At the SevenNet-l3i5 (machine-learned potential) level, trigonal RuWCN (P3m1) shows a min. optical phonon freq. at Γ (imag. as negative) of -35.92 1/cm.
According to MEAM (force field), monoclinic intermetallic MnFe4Co5 (P2/m) has a min. optical phonon freq. at Γ (imag. as negative) of 70.29 1/cm.